At the HSE06 ΔSCF on r²SCAN+rVV10 geometries level, a surface Ge atom (bonded to 3 Ge, and to Si of the adsorbate; 0.5 Å below the adsorbate-free surface's top heavy atom) beside reacted SiHCl3 (split into Cl2HSi (on Ge) and Cl (on Ge)) on bare Ge(100) in the p(2×2) buckled-dimer reconstruction (adsorption density 0.78 nm⁻²) (remark: its lab check passed, but had no case like this; a 3p hole stands in for the 3d one; other products may be lower) shows an EB(Ge 3d5/2) (adsorbate-free surface E_vac = 0, calibrated to one experimental line) of 33.96 eV and a Ge 3d5/2 CLS relative to the substrate component of 0.14 eV.

According to r2SCAN meta-GGA, an Er_Al center in alpha-Al2O3 in R-3c has a shortest Er–O separation, defect charge +1 of 2.05 angstrom and an off-centre displacement of the Er atom at charge +1 of 0.32 angstrom.